Compound, Space group, measured, Theory, Remark, E_f [eV/atom]
tetragonal Ba2ScTaO6, No. 123, -, GGA-PBE, doubtful: it includes the strain energy of another functional's geometry, -3.1
rock-salt tantalum carbide, -, formation enthalpy -35 kcal/mol (298 K), WC, -, -0.7
trigonal ordered VS0.5Se1.5, No. 156, -, PBE+D3(BJ), -, -0.8
orthorhombic Sr2ZrTiO6, No. 53, -, vdW-DF2, -, -3.6
BaSnHfZrO6, I-4, -, DFT-LDA, doubtful: it includes the strain energy of another functional's geometry, -3.3
tetragonal LaNaOS, No. 129, -, MACE-MPA-0 (machine-learned potential), -, -2.4
Sn2SSe, Pmn21, -, DFT-LDA, doubtful: it includes the strain energy of another functional's geometry, -0.5
orthorhombic Ag2MnAlF7, No. 46, -, PBE+U, -, -2.7